DFT results

Crystal & Case & Theory & Remark & Log10 of the reaction probability per collision from the gas (300 °C, if the layer doesn't block it) \\
\hline
reaction RuCp2* → Ru(cyclo[CCHCHCHCH])(Cp)* + H* on Ru(10-15) precovered with 1.8 (Cp) per nm² & lateral cell area: 1.69 nm² & harmonic transition-state theory on RPBE//rev-vdW-DF2 & may be too fast, as any rise to the separated fragments isn't counted & -12.3 \\
HI* dissociation into H* and I* on Cl-covered Rh(111) (7.0 Cl atoms nm⁻²) & lateral cell area: 1.01 nm² & harmonic transition-state theory on rev-vdW-DF2 & this method missed its lab check on clean surfaces' barriers; any barrier to entering the layer is left out & -0.7 \\